formula & space group & system & theory & theoretical direct band gap [eV] \\
\hline
C₆H₆S₆ & P2₁/c, no. 14 & pressure: 4.5 GPa & HSE06+D3 & 3.311 \\